Calculated properties

Calculations on the (101̄3) surface plane of EuYIn [P6₃/mmc] with DFT (r2SCAN) yield a work function φ of 3.0 eV.
With DFT (r2SCAN), we obtain for the point defect Va_O (q = 0) in PdV₂O₆ [P1̄] (O-rich limit) an energy of formation of 2.6 eV.
Calculations on the (101) surface plane of Mg₁₃In₃ [Amm2] with DFT (r2SCAN) yield an E_surf of 0.6 J/m².
With DFT (r2SCAN), we obtain for the (101) surface plane of Ag₂CuPS₄ [I4̄] an E_surf of 0.3 J/m².
With DFT (r2SCAN), we obtain for marcasite-type RuTe2 [Pnnm] a net magnetic moment μ of 0.0 μ_B/atom.
Calculations on the (001) surface of ZrGeTe3 [Pnma] with DFT (r2SCAN) yield an IP of 4.7 eV.
Calculations on L12 Pt3Sn [Pm-3m] with DFT-LDA yield a B_0 of 246 GPa.
With DFT (r2SCAN), we obtain for the (221) surface plane of SrMg₄Sn₂ [P4₂/mnm] an E_surf of 0.7 J/m².
With DFT (r2SCAN), we obtain for LaSbS₃ [Pna2₁] a theoretical density of 4.86 g/cm³, an energy above the convex hull of competing phases of 30 meV per atom and a cohesion energy of 4.45 eV/atom.
Calculations on the (001) surface plane of Ni₆SnTeSe [I4mm] with r²SCAN+rVV10 yield an E_surf of 0.7 J/m².
Calculations on Hf2CSb [P63/mmc] with DFT (r2SCAN) yield a rigidity modulus of 62 GPa and an elastic modulus of 165 GPa.
Calculations on MoAlSi [P3212] with DFT (r2SCAN) yield a net magnetic moment μ of 0.0 μ_B/atom.
Calculations on MgHgSn₂As₄ [I4̄] with r²SCAN+rVV10 yield a rigidity modulus of 25 GPa and an elastic modulus of 64 GPa.
Calculations on Zn₂AlO₂N [Cc] with TASK yield a calculated energy difference ΔE_g between the smallest direct and fundamental band gaps in TASK of 0.00 eV.
Calculations on α-manganese(II) molybdate [C2/m] (element: O, face: (0 0 1)) with r²SCAN+U yield a surface oxygen vacancy formation energy of 3.61 eV.
With DFT (r2SCAN), we obtain for Ag3In3Al [R-3] an enthalpy of formation of 0.0 eV/atom.
Calculations on delafossite copper(I) gallium oxide with r²SCAN+rVV10 yield a rigidity modulus of 66 GPa and an elastic modulus of 178 GPa.
Calculations on LaSbO4 [P21/c] with G0W0 from r²SCAN (with r²SCAN's spin-orbit coupling added) yield a calculated G0W0+SOC direct band gap of 5.61 eV and a calculated E_g,dir − E_g (G0W0+SOC) of 0.00 eV.
Calculations on YbBi₂ [Cmcm] with r²SCAN+rVV10 yield a net magnetic moment μ of 0.0 μ_B/atom.
With DFT (r2SCAN), we obtain for the point defect Hᵢ in GdMgCu₄ [F4̄3m] a single-atom hydrogen binding energy in the host of -0.06 eV, a ΔV on adding one H atom of 3.1 Å3 and a change in total magnetic moment of the cell on adding one H atom of 0.11 Bohr magnetons.
With r²SCANh, we obtain for Mg₁₈Zn₁₈OSe₁₇S₁₈ [P3m1] a net magnetic moment μ of 0.0 μ_B/atom.
With hybrid DFT (HSE06), we obtain for AlSiS [R3̄m] a calculated minimum vertical gap between the valence and conduction bands of 2.13 eV.
Calculations on the (114) surface plane of CuIn₃Sb₂Te₂ [P4̄m2] with the study of adsorption in HSE06+D4 (starting from r²SCAN+rVV10's structures) yield an adsorption energy ΔE_O calculated with HSE06+D4 of 1.21 eV, an adsorption energy ΔE_S calculated with HSE06+D4 of -0.08 eV and an E_ads(O) − E_ads(S) (HSE06+D4) of 1.291 eV.
Calculations on the (100) surface plane of NaCuTiS₃ [Pnma] with HSE06, as a correction to r²SCAN+rVV10 yield an ionization potential from the HSE06 hybrid functional of 3.74 eV and an EA (HSE06, most stable surface) of 2.81 eV.
Calculations on Ti4MoIr3 [I4/mmm] with DFT (r2SCAN) yield a cell volume per atom of 15 A^3/atom.
Calculations on SrTm₂S₄ [Pnma] with hybrid DFT (HSE06) (remark: 4f levels left out) yield a calculated minimum vertical gap between the valence and conduction bands of 2.73 eV and a calculated band gap with SOC of 2.71 eV.
With DD-RSH-CAM with spin-orbit coupling, we obtain for BiAuO₂ [Cmcm] a calculated band gap E_g of 1.7 eV.
Calculations on Hg₈Cd₃FeTe₁₂ [P1] with r²SCAN+rVV10 yield a cell volume per atom of 34 A^3/atom.
Calculations on Cu₂GaAlTe₄ [I4̄] with r²SCAN+rVV10, from the elastic constants yield a v_L (polycrystal) of 4.10 km/s, a polycrystalline shear wave velocity v_s of 2.21 km/s and a Debye temperature θ_D calculated from elastic constants of 243 K.
Calculations on La3SbO7 [Cmcm] with DFT (r2SCAN) yield an electronic part of the relative permittivity at the r²SCAN level of 4.17.
With DFT (r2SCAN), we obtain for the (211) surface plane of Y₂MgCu₂ [P4/mbm] a work function φ of 3.3 eV.
With r²SCAN, from the Fermi surface, we obtain for UIr [Cmcm] an average plasma frequency of 3.15 eV.